First-principles data

Calculations on the reaction Si-O + HF → Si-F + H-O of one molecule with one Si-O bond in La₂Si₂O₇ glass (one scissile bond of 1.64 Å chosen for a low-energy product, 4 O around the attacked Si, 1 Si and 2 La around the leaving O at 96° and 108° to the scissile bond) with PBE0-D3(BJ) on r²SCAN+rVV10 geometries (remark: the same calculation in r2SCAN+rVV10 missed its lab check on reaction energies; a learned potential made the glass; other bonds change too; the search is unsure in glasses with a metal) yield a reaction energy relative to the gas-phase molecule and the pristine glass (negative = exothermic) of -1.13 eV.

With r²SCAN+rVV10, we obtain for the reaction Zr-O + CH3OH → Zr-OCH3 + H-O of one molecule with one Zr-O bond in ZrO₂ glass (lowest located in a site search for this bond type) (remark: this method missed its lab check on reaction energies; a learned potential made the glass; the search is unsure in glasses with a metal; the attacked bond doesn't fully break) a reaction energy relative to the gas-phase molecule and the pristine glass (negative = exothermic) of -0.40 eV.

With HSE06-D3(BJ)//r²SCAN+rVV10 with a ωB97M-V cluster correction, we obtain for the etch step (*O)3Si(OH) + HF(g) + NH3(g) → (*O)2SiF(OH) + *OH + NH3(g) (HF breaking the Si-O back bond, with NH3 as the proton's relay) on noncrystalline SiO₂ with a mixed termination of Me3SiO (2.1 per nm²) and OH (2.1 per nm²) (Si center with Si-O distances of 1.60, 1.61, 1.62 and 1.65 Å before reaction, 1.61 Å bond cleaved, 1.45 nm² simulation cell) (remark: not checked against measurements; one patch of a glass that a learned potential made; one site of one small amorphous model) a relative energy of the separated products (separated reactants = 0) of 0.79 eV and an E(adsorbed products) − E(separated reactants) of 0.24 eV.

Calculations on the reaction Zn-O + HF → Zn-F + H-O of one molecule with one Zn-O bond in ZnSnO₃ glass (at a single typical bond 1.93 Å long, where the attacked zinc has 4 Zn–O bonds and the leaving oxygen has 3 O–Zn and 1 O–Sn bonds, the reacting one at 110°, 119° and 126° to the others) with rev-vdW-DF2 on r²SCAN+rVV10 geometries (remark: the same calculation in r2SCAN+rVV10 missed its lab check on reaction energies; a learned potential made the glass; other bonds change too; the search is unsure in glasses with a metal; the molecule falls apart with no barrier; the attacked bond doesn't fully break) yield a reaction energy relative to the gas-phase molecule and the pristine glass (negative = exothermic) of -0.26 eV.

Calculations on the reaction CH3* + H* → CH4(g) (recombinative desorption) at neighbouring atoms of two dimers in one row (Ge-CH3 and Sn-H) on otherwise H-passivated Ge(001)-2×1 surface (2.56 nm² surface cell) with HSE06-D3(BJ)//r²SCAN+rVV10 (remark: not checked against measurements) yield a reaction energy to the separated products of 0.91 eV, a reaction energy to the adsorbed products, before desorption of 0.70 eV and a desorption energy of the volatile product of 0.21 eV.

Calculations on the reaction SiH2Cl2 → SiH2Cl* + Cl* (dissociative adsorption) on clean Nb(110) (1.23 nm² surface cell) with rev-vdW-DF2//r²SCAN+rVV10 (remark: not checked against measurements) yield a reaction energy ΔE, separated reactants → product, at the most favorable site found of -3.51 eV.

With optB88-vdW//rev-vdW-DF2, we obtain for cyclo[C(O)CHCHCHCHCH]* → cyclo[CCHCHCHCHCH]* + O* on Rh(100) (remark: not checked against measurements) a reaction energy E_rxn, non-interacting separate adsorbates of 0.66 eV.

Calculations on the etch step *AlF + *N + HF(g) + HF(g) → *AlF-F + *N-H + HF(g) (HF splitting its H-F bond over AlF and N, with a second HF as the proton's relay) on AlN(0001) with ¾ ML of F (1 ML = one per top Al) (1.00 nm² cell, site where one nitrogen atom initially has bonds of 1.91, 1.93, 1.94 and 1.95 Å to aluminum) with HSE06-D3(BJ)//r²SCAN+rVV10 (remark: not checked against measurements; other bonds change too; the polar slab has an unscreened field) yield a relative energy of the separated products (separated reactants = 0) of -1.32 eV.

With rev-vdW-DF2, we obtain for the AlH(CH₃)₂* → AlH(CH₃)* + CH₃* step on a mixed Al/Ni-terminated NiAl(110) slab carrying 7.5 co-adsorbed Cl per nm² (surface cell area 0.94 nm²) (remark: this method puts whole depositions too far uphill; the layer rearranges into a higher form than its reference, and a lower one may exist) a reaction energy E_rxn, non-interacting separate adsorbates of -0.42 eV.

With rev-vdW-DF2, we obtain for SiFN(CH₃)₂(ads) → N(CH₃)₂(ads) + SiF(ads) on ZrSi₂(021) (Si termination, axis order c < a < b) (remark: not checked against measurements) a reaction energy E_rxn, non-interacting separate adsorbates of -0.75 eV.

With r²SCAN+rVV10//rev-vdW-DF2, we obtain for the decomposition of surface-bound AlF₂ to surface-bound AlF and fluorine adatom on Pt(111) (remark: this method puts whole depositions too far uphill) a reaction energy E_rxn, non-interacting separate adsorbates of 1.40 eV.

Calculations on the reaction H2* + Br* → HBr* + H* on Al-terminated D023-ZrAl3(110) with r²SCAN+rVV10//rev-vdW-DF2 (remark: not checked against measurements) yield a reaction energy E_rxn, non-interacting separate adsorbates of 1.46 eV.

Calculations on the reaction Si3H8* → SiH3SiH2* + SiH3* on Ni-terminated δ-Ni2Si(100) (axes b < a < c) precovered with 5.7 CO per nm² (surface cell area 1.05 nm²) with r²SCAN+rVV10//rev-vdW-DF2 (remark: not checked against measurements; the layer rearranges into a higher form than its reference, and a lower one may exist; it may split as it lands) yield a reaction energy E_rxn, non-interacting separate adsorbates of -1.48 eV.

Calculations on the reaction H2O2* → 2 OH* on Ir(111) precovered with 1.9 hfac per nm² (1.61 nm² cell, hfac: hexafluoroacetylacetonate) with optB88-vdW//rev-vdW-DF2 (remark: not checked against measurements; an adsorbed state may be short-lived; the layer rearranges into a higher form than its reference, and a lower one may exist) yield a reaction energy E_rxn, non-interacting separate adsorbates of -2.25 eV.

Calculations on the reaction PH2* + H* → PH* + H2(g) (elimination from an adsorbed fragment; the group's H leaves with the other site's H) at two bonded surface atoms (Ge-PH2 and Ge-H) on otherwise H-covered Si(110) (1.25 nm² cell) with rev-vdW-DF2//r²SCAN+rVV10 (remark: not checked against measurements) yield an E_rxn to the separated products, at the best site found of 1.40 eV.

Calculations on the fragmentation of acac* into CH₃C(O)CHC(CH₂)O* and H* on the Al-terminated (10-11) surface of Ni₂Al₃ (acac: acetylacetonate) with optB88-vdW//rev-vdW-DF2 (remark: not checked against measurements) yield a reaction energy E_rxn, non-interacting separate adsorbates of -0.70 eV.

Calculations on the etch step (*Ge)Ge(OH)3 + H(g) → *Ge• + GeH(OH)3(g) (H• breaking the last Ge-Ge back bond) on (111) surface of germanium with one H atop every top-layer Ge atom (1.25 nm² surface cell) with HSE06-D3(BJ)//r²SCAN+rVV10 with a CCSD(T) cluster correction (remark: not checked against measurements) yield a ΔE_r from isolated reactants to desorbed products of -0.76 eV, a reaction energy to the adsorbed products, referenced to the separated reactants, excluding desorption of -1.12 eV and an energy to desorb the gaseous product of 0.37 eV.

With r²SCAN+rVV10, we obtain for the etch step (*As)2(*AsBr)GaBr → the surface without it + GaBr(g) (GaBr leaving; once the site has reacted with 1 Br2) on clean GaAs(110) surface (1.35 nm² surface cell) (remark: not checked against measurements; it's only for a move to another site) a reaction energy to the adsorbed products, before desorption of 1.53 eV.

With r²SCAN+rVV10//rev-vdW-DF2, we obtain for the reaction HCl* → Cl* + H* on Al/Cu-terminated θ-CuAl2(101) (remark: not checked against measurements) a reaction energy E_rxn, non-interacting separate adsorbates of -1.88 eV.

Calculations on the reaction Sc(acac)2* → Sc(CH3C(O)CHC(CH2)O)(acac)* + H* on Sc/Si-terminated ScSi(010) (axes c < a < b) (acac: acetylacetonate) with rev-vdW-DF2 (remark: this method puts whole depositions too far uphill) yield a reaction energy E_rxn, non-interacting separate adsorbates of -0.40 eV.

With optB88-vdW//rev-vdW-DF2, we obtain for the reaction SiH3Cl* → SiH2Cl* + H* on Si-terminated MnP-type RhSi(011) (axes b < a < c) precovered with 4.4 PF3 per nm² (surface cell area 1.58 nm²) (remark: not checked against measurements; an adsorbed state may be short-lived) a reaction energy E_rxn, non-interacting separate adsorbates of -0.37 eV.

With RPBE//r²SCAN+rVV10, we obtain for the etch step *W + *I → WI(g) (the W is an adatom, and takes I from the terrace) on W(110) with 0.9 I per nm² on its terrace (1.13 nm² cell) (remark: not checked against measurements) a reaction energy to the adsorbed products, before desorption of 0.15 eV.

With RPBE//rev-vdW-DF2, we obtain for the reaction MoH2Cp2* → MoHCp2* + H* on Mo/Si-terminated tetragonal MoSi2(110) (remark: this method puts whole depositions too far uphill) a reaction energy E_rxn, non-interacting separate adsorbates of 0.31 eV.

Calculations on the elementary step CH₃CHCH₂* → CH₂CHCH₂* + H* at the N/Ti-terminated (100) surface of TiN with r²SCAN+rVV10//rev-vdW-DF2 (remark: not checked against measurements) yield a reaction energy E_rxn, non-interacting separate adsorbates of 0.18 eV.

With rev-vdW-DF2, we obtain for Si₂H₆* → SiH₃SiH₂* + H* on Si-terminated tetragonal WSi₂(112) with 14.5 preadsorbed Si atoms/nm² (surface cell area 1.24 nm²) (remark: not checked against measurements; the surface itself rearranges; the layer rearranges into a lower form than its reference; an adsorbed state may be short-lived; the search may have missed a lower arrangement of the layer) a reaction energy E_rxn, non-interacting separate adsorbates of -1.17 eV.

With RPBE//rev-vdW-DF2, we obtain for the reaction CN* → C* + N* on Al/Co-terminated CoAl(110) precovered with 4.4 N per nm² (0.91 nm² cell) (remark: not checked against measurements; the program warned about an electronic state; the layer rearranges into a higher form than its reference, and a lower one may exist) a reaction energy E_rxn, non-interacting separate adsorbates of 1.12 eV.

With RPBE//rev-vdW-DF2, we obtain for the dissociation of SiN(C(CH₃)(NCH₃))(CH₃)* into Me-amd* and Si* on the Co(0001) surface (Me-amd: N,N'-dimethylacetamidinate) (remark: not checked against measurements) a reaction energy E_rxn, non-interacting separate adsorbates of 0.60 eV.

Calculations on the dissociation of adsorbed Al(CH₃)₃ into adsorbed Al(CH₃)₂ and CH₃ on Al-terminated RuAl(100) with 22.3 preadsorbed Ru atoms per nm² (surface cell area 1.07 nm²) with rev-vdW-DF2 (remark: this method puts whole depositions too far uphill; the program warned about an electronic state; an adsorbed state may be short-lived; it may split as it lands; the surface itself rearranges; the layer rearranges into a lower form than its reference; the layer has a lower arrangement that the search missed; the layer is metastable) yield a reaction energy E_rxn, non-interacting separate adsorbates of -0.58 eV.

Calculations on the etch step (*N)SiF3 + HCl(g) + NH3(g) → *NH + NH3(g) + SiClF3(g) (HCl breaking the last Si-N back bond, with NH3 as the proton's relay; once the site has reacted with 2 HF) on β-phase Si₃N₄ (0001) surface functionalized with NH₂ at 6.0 groups/nm² and NH at 6.0 groups/nm² (1.50 nm² surface cell) with HSE06-D3(BJ)//r²SCAN+rVV10 with a ωB97M-V cluster correction (remark: not checked against measurements) yield a relative energy of the separated products (separated reactants = 0) of -0.09 eV, an E(adsorbed products) − E(separated reactants) of -1.42 eV and an E_des (both gaseous products together) of 1.34 eV.

Calculations on the reaction Hacac* → acac* + H* on Al/Cu-terminated η2-CuAl(001) (axes b < c < a) (Hacac: acetylacetone (enol), acac: acetylacetonate) with RPBE//rev-vdW-DF2 (remark: not checked against measurements) yield a reaction energy E_rxn, non-interacting separate adsorbates of -0.51 eV.

Calculations on the etch step *RuO + *O → RuO2(g) (the Ru is an adatom, and takes O from the terrace) on Ru(10-10) with 9.8 O per nm² on its terrace (0.92 nm² cell) with rev-vdW-DF2//r²SCAN+rVV10 (remark: not checked against measurements; a structure isn't fully relaxed; another form of the site takes a further ligand with no barrier; its electronic state is in doubt; r2SCAN+rVV10's magnetism here may be an artefact; the open-shell product is less sure) yield a reaction energy to the separated products of 2.41 eV.

With RPBE//r²SCAN+rVV10, we obtain for the ligand transfer F* + Si(CH3)3(OCH3) → OCH3* + SiF(CH3)3, which hands OCH3 to a top Al atom (originally bonded to 3 O and 3 F) on fluorinated (0001)-oriented alpha-phase Al₂O₃, fluorine areal density 15.3×10¹⁴ cm⁻² (1.37 nm² surface cell) (remark: not checked against measurements; a surface atom is also pulled from its site; the product has a lower form) a ΔE_r from isolated reactants to desorbed products of 1.63 eV and an energy to desorb the gaseous product of 0.19 eV.